Calculated properties

Within an optimally tuned hybrid with spin-orbit coupling, B2BaHfO6 [R-3c] is found to have a calculated VBM–CBM gap of 8.11 eV.